1. Nb2C [P-3m1]: PBEsol+DMFT long-time d-shell moment in the paramagnet (maximum over sites) 0.066 μB, maximum short-time (τ = 0) d-shell moment 1.683 μB, m*/m_band 1.077
2. Ag2Zn2FeHf [P-4m2], 2 + 2 superlattice: PBEsol+DMFT long-time d-shell moment in the paramagnet (maximum over sites) 1.946 μB, maximum short-time (τ = 0) d-shell moment 2.386 μB, m*/m_band 4.123
3. RuFeK2O6 [Fm-3m], 1 + 1 superlattice: PBEsol+DMFT long-time d-shell moment in the paramagnet (maximum over sites) 3.910 μB, maximum short-time (τ = 0) d-shell moment 4.066 μB
4. Co3MoTi4 [P4/mmm]: PBEsol+DMFT long-time d-shell moment in the paramagnet (maximum over sites) 0.322 μB, maximum short-time (τ = 0) d-shell moment 1.734 μB, m*/m_band 1.359